Computed values

* CsCl-type ruthenium monosilicide: PBEsol+DMFT largest long-lived d-shell local moment in the paramagnetic state 0.048 μB, largest equal-time local magnetic moment of any d shell 1.398 μB, mass enhancement factor 1.051